Simulation summary

CaLaBi₆ (No. 123), neutral Bi vacancy (VBi) (next to 8 Bi and 4 La), periodic cell with 32 atoms; r2SCAN meta-GGA; mean outward relaxation of the nearest neighbours around the defect -0.032 Å; largest host-atom relaxation distance 0.150 Å
TiMo3Se5Te3 (P1); r2SCAN meta-GGA; density of states within about 0.4 eV of the Fermi energy 0.361 states/eV per atom
TiTaGe (No. 139); r2SCAN meta-GGA; density of states within about 0.4 eV of the Fermi energy 0.569 states/eV per atom
ZnBr₂, neutral Zn vacancy (VZn) in a sheet, periodic cell with 36 atoms; DFT-LDA; ionisation energy 6.5 eV
Ag₃PTe₄(110) (No. 31), film thickness 11.3 Å; HISS; calculated E_g^dir 1.793 eV
Sc₂TiNbGe₂(001) (No. 115), film thickness 14.6 Å; r2SCAN meta-GGA; electron work function 2.8 eV
Mg₃AuZn₂(110) (No. 123), film thickness 7.0 Å; WC (remark: doubtful); density of states within about 0.2 eV of the Fermi energy 0.403 states/eV per atom
KTaO3 (C2/c), (001) surface, 10.5 Å film; HSE06 hybrid DFT; mean nearest-neighbor separation 2.010 Å; film thickness measured between the outermost atomic centers 10.06 Å; minimum distance between any two atoms 1.762 Å
TiNb5Ge3 (R3); MS1; E_f -0.1 eV per atom
SrAuP (No. 47); MACE-MPA-0 (machine-learned potential); bulk modulus B_0 59 GPa
PtPd₆Ag₂(100) (No. 12), film thickness 8.3 Å; TM; electron work function 4.7 eV
AlTa₂W₅ (No. 6); MACE-MPA-0 (machine-learned potential); volume 16 A^3/atom
BaPdGe₃, (100)-oriented film, thickness t ≈ 9 Å; BLYP (remark: doubtful); density of states within about 0.2 eV of the Fermi energy 0.403 states/eV per atom
ordered La₃In₀.₇₅Al₀.₂₅ (No. 123), neutral La vacancy (VLa) (site 5 of 5), periodic cell with 32 atoms; r2SCAN meta-GGA; density of states within about 0.4 eV of the Fermi energy 1.175 states/eV per atom
TaMo₂Se₆ (No. 8); optB88-vdW; density of states within about 0.2 eV of the Fermi energy 0.390 states/eV per atom
Rb₂NaRuF₆(110) (No. 225), film thickness 12.0 Å; DFT (PBEsol); electron work function 3.9 eV
TiTaCu (No. 129), neutral C at an interstitial site (Cᵢ), periodic cell with 24 atoms; r2SCAN meta-GGA; largest host-atom relaxation distance 0.344 Å
Ag₃Cu₂Al₅ (No. 8), substitutional Ga impurity at the Al site (GaAl) (next to 1 Ag, 6 Al and 5 Cu), 1 out of 15; SCAN+rVV10; density of states within about 0.4 eV of the Fermi energy 0.253 states/eV per atom
TaWS₂Se₂ (No. 160), substitutional As impurity at the S site (AsS) (next to 3 W), 5.56% As doping; r2SCAN+D3(BJ) (remark: doubtful: the cells may differ in a second way, such as a distortion that only some of them made, so their differences needn't come from the stated change); density of states within about 0.4 eV of the Fermi energy 0.366 states/eV per atom
Ag2HgO4 (I41/a); r2SCAN meta-GGA (remark: doubtful); reciprocal of the direction-averaged inverse hole effective mass 2.759 m0
SrCa2Zn3 (P4/mmm), (110) surface, 7.8 Å film; BLYP; surface energy σ 0.7 J m⁻²
ordered Ga₀.₂Al₀.₈As₀.₂Sb₀.₈ (No. 160), substitutional Si impurity at the Sb site (SiSb) (site 3 of 4), 1 out of 28; OFR2 (remark: doubtful: it includes the strain energy of another functional's geometry); ΔE_sub 1.1 eV
Cu₉Co₂Sb (No. 164); TM (remark: not the ground state; doubtful: it includes the strain energy of another functional's geometry); E_mix (ref. Cu₃Sb and Cu₃Co, both Pm3̄m) 20.42 meV per atom
TiTaMoAl (P4mm), Hf substituting for Ta, 1 in 8; MS1; density of states within about 0.4 eV of the Fermi energy 0.551 states/eV per atom